Simulation summary

Task: estimate the vdW-DF-cx result for BaSnO3 (C2/m) (remark: doubtful: it includes the strain energy of another functional's geometry).
Answer: ΔEf -2.24 eV/atom

Q: What does DFT-HSE06 give for Ba4N3F (Pm-3m) (remark: doubtful: it includes the strain energy of another functional's geometry)?
A: The ΔEf is -0.69 eV/atom.

Task: estimate the SevenNet-l3i5+D3(BJ) (machine-learned potential) result for RbGaH4 (F-43m).
Answer: average volume per atom 16.9 A^3/atom

Q: What does r²SCAN+rVV10 give for Cu2VS4 (P-42m) (biaxially strained by +2.4% in the (001) plane, cell otherwise fixed)?
A: The density of states N(E) averaged over approximately EF ± 0.2 eV is 0.788 states/eV per atom.

Task: estimate the DFT-r2SCAN result for Ag2B2Se3S (P1).
Answer: orientationally averaged effective hole mass (harmonic average) 0.669 m_e, highest phonon frequency at q = 0 for the cell used in the calculation 746.9 cm^-1 and ΔE_mix vs. C2/c AgBS2 and C2/c AgBSe2 2.118 meV/atom

Q: What does DFT-HSE06 give for Rh2CuAl9 (P-3m1)?
A: The average volume per atom is 14.6 A^3/atom.

Q: What does PET-MAD-S 1.6 (machine-learned potential) give for Li2InAlSeS3 (P1) (biaxially strained by +1.6% in the (001) plane, cell otherwise fixed)?
A: The wavenumber of the lowest-lying optical phonon at the Brillouin zone centre (negative if imaginary) is 92.38 cm^-1.

Q: What does mBEEF give for TaNbCu3Al3 (P4mm) (-3% biaxial strain in the (001) plane)?
A: The density of states N(E) averaged over approximately EF ± 0.2 eV is 0.484 states/eV per atom.

Task: estimate the DFT (LDA) result for CdAl2Te4 (P-42m).
Answer: average volume per atom 30.5 A^3/atom

Q: What does OFR2 give for SrPdSi3 (I4mm)?
A: The average volume per atom is 18.4 A^3/atom.

Q: What does DFT-PBEsol give for RhCu3 (P-6m2)?
A: The compression modulus is 194 GPa.

Task: estimate the DFT-r2SCAN result for MgCuTe2 (Amm2).
Answer: density of states N(E) averaged over approximately EF ± 0.2 eV 0.414 states/eV per atom, average electron speed at the Fermi level 5.298 10⁵ m/s, ħω_p (directional average) 3.840 eV and ρ0λ averaged over transport directions 20.94 10⁻¹⁶ Ω m²